{"formula": "InGaZnO4 (amorphous, low density, 5.24 g/cm³)", "case": "Zn atom (bonded to 4 O; 3.89 Å from the defect) at interstitial H (charge -1; as a hydroxyl; nearest metals Zn at 2.5 Å, Ga at 2.7 Å, In at 2.9 Å, Ga at 3.3 Å and Ga at 3.6 Å)", "xc": "r²SCAN", "remark": "not checked against measurements; a learned potential made the glass; metals trap two of the electrons, and in HSE06 such forms are almost never as stable as charge +1; includes a lasting rearrangement of the glass; without the cell's charged background, about 0.2 eV higher per unit of positive charge; with the core hole its sign may differ", "ΔE_B(Zn 1s, initial state) with respect to the pristine-film Zn average [eV]": -0.03, "Zn 1s binding energy shift in the initial-state approximation, relative to the same atom without the defect [eV]": 0.04}